amorphous phase of InGaZnO4 (3 K/ps quench), Zn atom (bonded to 4 O at 1.94 to 2.09 Å), defect-free, quenched sample 7
functional: r²SCAN
remark: such values missed their lab check; a learned potential made the glass; the sign means little, as η is near 1
⁶⁷Zn quadrupolar coupling constant C_Q: 17.8 MHz
electric-field-gradient (EFG) asymmetry η: 0.98

nitrogen incorporated in place of oxygen in an amorphous oxide of In, Ga and Zn in the atomic ratio 4:1:1, charge -1, as a nitride ion, with N bonded to In at 2.13 Å, In at 2.15 Å, In at 2.18 Å, In at 2.25 Å
functional: r²SCAN
remark: a learned potential made the glass
ω_max of the defect (harmonic, host fixed): 594 cm-1
q_Bader of that N: -1.53 e

amorphous Si3N4 with 4.3 NH2 and 4.3 NH per nm², Al atom (bonded to 3 C, and to N of the surface) of intact adsorbed AlMe3, coverage 0.86 per nm²
functional: HSE06 ΔSCF on r²SCAN+rVV10 geometries
remark: its lab check passed, but had no case like this; one small patch, and a learned potential made the glass; the surface is metastable, as it has a lower form; its calibration, in a metal, may not carry over
Al 2p3/2 core-electron binding energy (CEBE) from the adsorbate-free substrate's vacuum level on a scale anchored to one measured line: 76.20 eV

electron-impact ion-pair formation from gas-phase SnH2F2 giving SnHF2⁺ and H⁻
functional: B2GP-PLYP-D3(BJ)//ωB97X-D3(BJ)
remark: not checked against measurements
thermochemical reaction threshold ΔE(0 K): 11.45 eV

SiC in P6_3mc, Ge on Si's site at the stacking fault (4,1) on (0001), 4H polytype, Zhdanov numbers counted towards the Si face, charge 0, relative to its hexagonal site in the bulk
functional: PBEsol on rescaled r²SCAN geometries (VASP)
remark: not checked against measurements
site energy at 0.3 Å from the fault center toward the cation face (cubic stacking): 0.018 eV
relative defect energy ΔE at a cubic (k) site 2.2 Å from the fault mid-plane towards the anion-polar face: 0.017 eV
relative energy of the site with local hexagonal stacking 2.8 Å from the fault midplane on the cation-face side: 0.000 eV

SiH3OC(CH3)(CHC(CH3)(O))* on Ni(111)
functional: rev-vdW-DF2
remark: a lower, chelated state may have been missed; some starts fell apart, so it may be short-lived
vibrational zero-point energy change accompanying adsorption: -0.01 eV
Bader net charge Q_ads: -0.03 e
ΔΦ upon adsorption (1 adsorbate per 0.85 nm²): -1.97 eV
highest unscaled harmonic adsorbate frequency ω_max: 3078 cm-1

gas-phase dissociative ionization e⁻ + GaCl3(py) → GaCl2(py) + Cl⁺ + 2 e⁻, py: pyridine
functional: r²SCAN-D4//ωB97X-D3(BJ)
remark: not checked against measurements
thermochemical reaction threshold ΔE(0 K): 17.44 eV

O-substituted C54-TiSi2(131) (one Ti site, 2.8 Å below the Si/Ti-terminated surface), axes a < b < c, O relaxes off the site
functional: BEEF-vdW on rescaled rev-vdW-DF2 geometries
remark: the same calculation in rev-vdW-DF2 missed its lab check on pure metals
formation energy of substitutional O on the Ti site relative to H2O(g) − H2(g) and Ti(s): 3.54 eV
E_segr from a like site at 4.6 Å depth to this site (negative if exothermic): -0.08 eV

InN, O_N, charge +1, no free-carrier scattering, 1e20 defects/cm³
functional: HSE06 (partly with r²SCAN force constants) + T-matrix and Boltzmann transport
remark: the same calculation in r2SCAN missed its lab check on dopants that give free carriers; the defect's scattering is probably a little low
300 K lattice thermal conductivity k⊥c: 105 W/m·K
κph(300 K) along c: 109 W/m·K

Li-Ta co-doped wurtzite AlN with 8.33% Li and 8.33% Ta on the cation sites, stress-free, one quasi-random Al40Li4Ta4N48 cell, single domain
functional: GGA-PBEsol
remark: the same calculation in r2SCAN+rVV10 missed its lab check
piezoelectric coefficient d33: 16.8 pm/V
piezoelectric coefficient d31: -5.6 pm/V
piezoelectric coefficient d15: -2.8 pm/V
clamped-film piezoelectric coefficient d33,f along c: 11.11 pm/V

TiN(111) covered by 2/3 ML O + 1/3 ML OH, both on the N sites that continue the bulk lattice, Cl atom (bonded to Mo; one of 2 alike) of intact adsorbed MoOCl4, coverage 1.08 per nm²
functional: r²SCAN ΔSCF on r²SCAN+rVV10 geometries
remark: its lab check passed, but had no case like this; an idealized termination; a bond of the surface opens; a charge-transfer final state, so the main line may lie higher
BE(Cl 2p3/2) relative to the Fermi edge with single-line experimental calibration: 198.09 eV

non-crystalline HfO2 carrying 6.7 OH per nm² of surface, O atom (in CH3O3S; bonded to S, and to Hf of the surface; one of 2 alike) of reacted MeSO3H (split into CH3O3S (on Hf) and H (on O)), coverage 0.84 per nm²
functional: HSE06 ΔSCF on r²SCAN+rVV10 geometries
remark: its lab check passed, but had no case like this; one small patch, and a learned potential made the glass; other products may be lower
O 1s core-electron binding energy (CEBE) from the adsorbate-free substrate's vacuum level on a scale anchored to one measured line: 536.25 eV
binding energy offset of the oxygen 1s photoemission peak from the substrate's own peak: 1.90 eV

a shorted capacitor of tetragonal (P4mm) PbZr0.5Ti0.5O3 (001) between Cu(001) electrodes, 17 cation planes thick, ending in PbO, ordered alloy, fcc Cu strained to fit the film, single domain, planes counted from the interface that the polarization points away from
functional: r²SCAN+rVV10
remark: not checked against measurements; an interface reacted
DOS at the Fermi level in cation layer 1: 0.061 per eV per cation
DOS at the Fermi level in cation layer 2: 0.022 per eV per cation
DOS at the Fermi level in cation layer 3: 0.0020 per eV per cation
DOS at the Fermi level in cation layer 4: 0.00052 per eV per cation
DOS at the Fermi level in cation layer 5: 9.2e-05 per eV per cation
DOS at the Fermi level in cation layer 6: 1.8e-05 per eV per cation

CsCl-type IrAl with a Σ33 (441)[1-10] symmetric tilt grain boundary
functional: RPBE
remark: not checked against measurements
σGB (grain boundary energy): 1.257 J/m²

surface-fluorinated α-Al2O3(0001) having 15.3 bridge-bonded F/nm² and then taking up 0.7 HF/nm², 1.37 nm² cell
functional: r²SCAN+rVV10
nbb,broken per simulation cell: 0.0

RuAl in Pm-3m, free-standing 0.75 nm thick (100) film, 5 atomic layers, both faces Al-terminated, with 5.6 F atoms/nm² adsorbed in an ordered layer on the top face, 300 K, current along [011]
functional: r²SCAN
remark: not checked against measurements
G_ball/W (ΔEF = -0.2 eV): 8.05 G₀/nm
G_ball/W (ΔEF = -0.1 eV): 7.36 G₀/nm
G_ball/W (ΔEF = +0.1 eV): 5.21 G₀/nm
G_ball/W (ΔEF = +0.2 eV): 5.30 G₀/nm